Simulation summary

Within r2SCAN+rVV10, the reaction HfCl4 → HfCl3* + Cl* at a full inhibitor layer of bis(dimethylamino)dimethylsilane (bound by SiMe2(NMe2)2 → SiC6H17N2* + ½ H2; 2.0 per nm²) on bare Mo(110) (1.54 nm² cell) (remark: the inhibitors move aside, over an unknown barrier) is found to have a partial charge of the reacting Mo atom at the transition state from Bader analysis of 0.03 e, a partial charge of the reacting Hf atom at the transition state from Bader analysis of 1.80 e and a partial charge of the reacting Cl atom at the transition state from Bader analysis of -0.70 e.